Computed values

amorphous SiO2 with 4.1 OH/nm², MoCl5 adsorbed on a full inhibitor layer of (tert-butyl)(dimethylamino)dimethylsilane (bound by SiMe2(tBu)(NMe2) + H* → SiC6H15* + C2H7N; 2.1 per nm²), 1.45 nm² of surface per supercell by transition-state theory on rev-vdW-DF2//r2SCAN+rVV10 (remark: not checked against measurements; one patch of a glass that a learned potential made; the slab has a lower form; with estimated vibrations) → Arrhenius activation energy of molecular desorption (400 °C) 0.51 eV, log10 of the rate constant of molecular desorption in s⁻¹ (250 °C) 11.6, log10 of the rate constant of molecular desorption in s⁻¹ (400 °C) 12.7
InGaZnO4 quenched into the amorphous state at 270 K ps⁻¹, O atom (of a hydroxyl; neighbours Zn at 2.05 Å (which has 4 O), Ga at 2.06 Å (5 O), In at 2.59 Å (6 O); H at 0.976 Å; 0.98 Å from the defect) at interstitial H (charge +1; as a hydroxyl; nearest metals Ga at 2.4 Å, Zn at 2.5 Å, Zn at 2.6 Å, In at 2.9 Å and Zn at 2.9 Å) by r2SCAN (remark: not checked against measurements; a learned potential made the glass; includes a lasting rearrangement of the glass; without the cell's charged background, about 0.2 eV higher per unit of positive charge; with the core hole its sign may differ) → initial-state O 1s binding-energy shift (relative to its element's mean in the defect-free film) 1.11 eV, initial-state O 1s binding-energy shift (relative to the same atom without the defect) 0.95 eV